Calculated properties

crystal, functional, remark, result, observed
"HfO2(100) [P42/nmc]/Ge(111) [Fd-3m], fit 3", r2SCAN+rVV10 with HSE06 band edges, -, valence band lineup (HfO2 measured from Ge) -4.09 eV; conduction band lineup (HfO2 measured from Ge) 1.54 eV, "the interface of Ge with HfO2: valence band offset = 3 eV (Ge's edge is the higher, MOCVD film, internal photoemission), conduction band offset = 2.2 eV (HfO2's edge is the higher, film, oxide grown by MBE, internal photoemission)"
La2TiO5(001) [Pnma]/SrIn2P2(0001) [P63/mmc], r2SCAN+rVV10 with HSE06 band edges, -, valence band lineup (La2TiO5 measured from SrIn2P2) -2.99 eV; conduction band lineup (La2TiO5 measured from SrIn2P2) 1.10 eV, -
NbFeSb(110) [F-43m]/TiO2(110) [P42/mnm], r2SCAN+rVV10 with HSE06 band edges, -, valence band lineup (NbFeSb measured from TiO2) 2.38 eV; conduction band lineup (NbFeSb measured from TiO2) 0.258 eV, -
SnO2(110) [P42/mnm]/Ba2ZnAs2(010) [Ibam], r2SCAN+rVV10 with HSE06 band edges, -, valence band lineup (SnO2 measured from Ba2ZnAs2) -3.09 eV; conduction band lineup (SnO2 measured from Ba2ZnAs2) -1.36 eV, -
ScAlN2(100) [Pmc21] [wurtzite (11-20)]/Na3As(10-10) [P63/mmc], r2SCAN+rVV10 with HSE06 band edges, -, valence band lineup (ScAlN2 measured from Na3As) -2.28 eV; conduction band lineup (ScAlN2 measured from Na3As) 1.21 eV, -
"P-3m1 MgBe2N2(10-11) on P63/mmc WSe2(0001), fit 2", r2SCAN+rVV10 with HSE06 band edges, -, valence band lineup (MgBe2N2 measured from WSe2) 0.362 eV; conduction band lineup (MgBe2N2 measured from WSe2) 4.37 eV, -
"NdN(100) [Fm-3m]/Cu2ZnSnS4(001) [I-4], fit 2", r2SCAN+rVV10 with HSE06 band edges, 4f levels left out, valence band lineup (NdN measured from Cu2ZnSnS4) -0.173 eV; conduction band lineup (NdN measured from Cu2ZnSnS4) -1.01 eV, -
"Fdd2 Ba3P4(010) on Fm-3m MgO(100), fit 2", r2SCAN+rVV10 with HSE06 band edges, -, valence band lineup (Ba3P4 measured from MgO) 2.96 eV; conduction band lineup (Ba3P4 measured from MgO) -2.66 eV, -
Nb2O5(100) [C2/c]/Ba5Nb4O15(0001) [P-3m1], r2SCAN+rVV10 with HSE06 band edges, -, valence band lineup (Nb2O5 measured from Ba5Nb4O15) -0.437 eV; conduction band lineup (Nb2O5 measured from Ba5Nb4O15) -0.431 eV, -
InI(111) [Cmcm]/LiF(100) [Fm-3m], r2SCAN+rVV10 with HSE06 band edges, -, valence band lineup (InI measured from LiF) 4.64 eV; conduction band lineup (InI measured from LiF) -5.79 eV, -
"Th3N4(0001) [R-3m]/WSe2(0001) [P63/mmc], fit 2", r2SCAN+rVV10 with HSE06 band edges, -, valence band lineup (Th3N4 measured from WSe2) 0.103 eV; conduction band lineup (Th3N4 measured from WSe2) 0.922 eV, -
CsPbBr3(100) [Pm-3m]/AlN(10-10) [P63mc], r2SCAN+rVV10 with HSE06 band edges, -, valence band lineup (CsPbBr3 measured from AlN) 1.67 eV; conduction band lineup (CsPbBr3 measured from AlN) -2.95 eV, -
LaN(100) [Fm-3m]/La2O3(01-11) [P-3m1], r2SCAN+rVV10 with HSE06 band edges, -, valence band lineup (LaN measured from La2O3) 2.88 eV; conduction band lineup (LaN measured from La2O3) -1.75 eV, -
Nb2O5(001) [C2/c]/MoTe2(0001) [P63/mmc], r2SCAN+rVV10 with HSE06 band edges, -, valence band lineup (Nb2O5 measured from MoTe2) -3.68 eV; conduction band lineup (Nb2O5 measured from MoTe2) -0.782 eV, -
Ba3As2O8(0001) [R-3m]/Bi2Te3(0001) [R-3m], r2SCAN+rVV10 with HSE06 band edges, -, valence band lineup (Ba3As2O8 measured from Bi2Te3) -0.839 eV; conduction band lineup (Ba3As2O8 measured from Bi2Te3) 5.17 eV, -
CaF2(111) [Fm-3m]/YF3(101) [Pnma], r2SCAN+rVV10 with HSE06 band edges, -, valence band lineup (CaF2 measured from YF3) 0.739 eV; conduction band lineup (CaF2 measured from YF3) -0.0821 eV, -
BaSnO3(110) [Pm-3m]/CuGaTe2(110) [I-42d], r2SCAN+rVV10 with HSE06 band edges, -, valence band lineup (BaSnO3 measured from CuGaTe2) -2.78 eV; conduction band lineup (BaSnO3 measured from CuGaTe2) -1.39 eV, -
SnS2(0001) [P-3m1]/Cu2ZnSiS4(010) [Pmn21], r2SCAN+rVV10 with HSE06 band edges, -, valence band lineup (SnS2 measured from Cu2ZnSiS4) -1.43 eV; conduction band lineup (SnS2 measured from Cu2ZnSiS4) -1.84 eV, -
As2Te3(001) [C2/m]/CsCl(110) [Pm-3m], r2SCAN+rVV10 with HSE06 band edges, -, valence band lineup (As2Te3 measured from CsCl) 2.06 eV; conduction band lineup (As2Te3 measured from CsCl) -3.86 eV, -
BiInO3(010) [Pna21]/BaBiO3(10-1) [C2/m], r2SCAN+rVV10 with HSE06 band edges, -, valence band lineup (BiInO3 measured from BaBiO3) -0.844 eV; conduction band lineup (BiInO3 measured from BaBiO3) 2.41 eV, -
K2PtCl4(100) [P4/mmm]/La2O3(0001) [P-3m1], r2SCAN+rVV10 with HSE06 band edges, -, valence band lineup (K2PtCl4 measured from La2O3) 0.560 eV; conduction band lineup (K2PtCl4 measured from La2O3) -1.64 eV, -
Si(110) [Fd-3m]/SiC(110) [F-43m], r2SCAN+rVV10 with HSE06 band edges, -, valence band lineup (Si measured from SiC) 1.40 eV; conduction band lineup (Si measured from SiC) 0.292 eV, "the interface of Si with SiC (amorphous): valence band offset = 0.6 eV (in size, film, both layers hydrogenated amorphous, stoichiometric SiC, approximate, XPS)"
"GeSe(100) [Pnma]/InS(010) [Pnnm], fit 3", r2SCAN+rVV10 with HSE06 band edges, -, valence band lineup (GeSe measured from InS) 1.67 eV; conduction band lineup (GeSe measured from InS) 1.12 eV, -
Xe(110) [Fm-3m]/ScVO4(100) [I41/amd], r2SCAN+rVV10 with HSE06 band edges, -, valence band lineup (Xe measured from ScVO4) 0.288 eV; conduction band lineup (Xe measured from ScVO4) 3.12 eV, -
P2/c YTaO4(11-1) on Fm-3m CdO(100), r2SCAN+rVV10 with HSE06 band edges, -, valence band lineup (YTaO4 measured from CdO) -0.843 eV; conduction band lineup (YTaO4 measured from CdO) 3.91 eV, -
K2O(110) [Fm-3m]/CuGaSe2(110) [I-42d], r2SCAN+rVV10 with HSE06 band edges, -, valence band lineup (K2O measured from CuGaSe2) -0.733 eV; conduction band lineup (K2O measured from CuGaSe2) 1.12 eV, -
"LaN(100) [Fm-3m]/Si(100) [Fd-3m], fit 3", r2SCAN+rVV10 with HSE06 band edges, -, valence band lineup (LaN measured from Si) -0.685 eV; conduction band lineup (LaN measured from Si) -1.16 eV, -
Li2O(111) [Fm-3m]/ZrO2(111) [Fm-3m], r2SCAN+rVV10 with HSE06 band edges, -, valence band lineup (Li2O measured from ZrO2) 2.79 eV; conduction band lineup (Li2O measured from ZrO2) 4.46 eV, -
Bi2Te3(0001) [R-3m]/LaAsTe(001) [Pnma], r2SCAN+rVV10 with HSE06 band edges, -, valence band lineup (Bi2Te3 measured from LaAsTe) -0.761 eV; conduction band lineup (Bi2Te3 measured from LaAsTe) -0.954 eV, -
"P4/nmm LaSF(101) on Pm-3m SrZrO3(100), fit 3", r2SCAN+rVV10 with HSE06 band edges, -, valence band lineup (LaSF measured from SrZrO3) 1.10 eV; conduction band lineup (LaSF measured from SrZrO3) -1.40 eV, -
Fm-3m Cs2TeCl6(111) on P-3m1 SnS2(0001), r2SCAN+rVV10 with HSE06 band edges, -, valence band lineup (Cs2TeCl6 measured from SnS2) 0.681 eV; conduction band lineup (Cs2TeCl6 measured from SnS2) 1.59 eV, -
Pnma MgB4(100) on P-3m1 Ge2Sb2Te5(0001), r2SCAN+rVV10 with HSE06 band edges, -, valence band lineup (MgB4 measured from Ge2Sb2Te5) 0.859 eV; conduction band lineup (MgB4 measured from Ge2Sb2Te5) 1.20 eV, -